First-principles data

Crystal; Space group; Case; Functional; Remark; Result
ordered Mg0.2Zn0.8S; P3m1; electrons as charge carriers; HSE06 + spin-orbit coupling; -; "Seebeck coefficient at 600 K and a carrier concentration of 1e+18 cm⁻³ -380 μV/K; Seebeck coefficient at 600 K and a carrier concentration of 1e+19 cm⁻³ -191 μV/K; Seebeck coefficient at 600 K and a carrier concentration of 1e+20 cm⁻³ -66 μV/K"
GaI4Ti; C2/m; -; r²SCAN+U+rVV10 shifted to the HSE06 gap; -; direct absorption coefficient at 589 nm 21 per μm
C8H18N10S2; P-1; -; r²SCAN+rVV10 shifted to the HSE06 gap; -; Abbe number 15
IrLa2Ni3Sb4; P-4m2; -; r²SCAN; -; "iridium electric field gradient (V_zz) -12.2 ×10²¹ V/m²; Ir-site field-gradient asymmetry parameter 0.00"
Ag2NaNp3S8; R3m; -; r²SCAN+rVV10; -; "sodium electric field gradient (V_zz) 0.77 ×10²¹ V/m²; Na-site field-gradient asymmetry parameter 0.12; magnitude of C_Q(Na) 1.93 MHz; highest NQR transition frequency for Na 0.966 MHz"
Cu6Ga2Pt; C2/c; -; r²SCAN; -; "platinum electric field gradient (V_zz) -11.4 ×10²¹ V/m²; Pt-site field-gradient asymmetry parameter 0.64"
ε-silver vanadium oxide; C2/m; vanadium self-interstitial; r²SCAN with HSE06 band edges; further charges may be stable; "E_CBM - E(5+/4+) 0.58 eV; E_CBM - E(4+/3+) 0.35 eV"
filled skutterudite As12BaIr4; -; 193Ir Mössbauer spectroscopy; r²SCAN; -; "Ir quadrupole splitting -0.17 mm/s; iridium electric field gradient (V_zz) -1.08 ×10²¹ V/m²; Ir-site field-gradient asymmetry parameter 0.00"
Ag4CdGe2S7; Cc; -; HSE06 + spin-orbit coupling; -; intrinsic S at T = 900 K (DOS scattering model) -997 μV/K
BiGa2S4; P4/nnc; -; r²SCAN + spin-orbit coupling; -; "thermopower S (undoped, a direction, 900 K) 396 μV/K; Seebeck coefficient along c at zero doping and T = 900 K 298 μV/K"
BaAl2O4(0001)/Bi2Te3(0001); -; -; r²SCAN+rVV10 with HSE06 band edges; -; "valence band lineup (BaAl2O4 measured from Bi2Te3) -1.44 eV; conduction band lineup (BaAl2O4 measured from Bi2Te3) 4.11 eV"
LaMn2Si; R3m; -; r²SCAN; -; "AFM ordering temperature (T_N) 1060 K; mean-field critical temperature 2110 K; spin-wave bandwidth 318 meV; maximum spin wave speed c_max 73 km/s"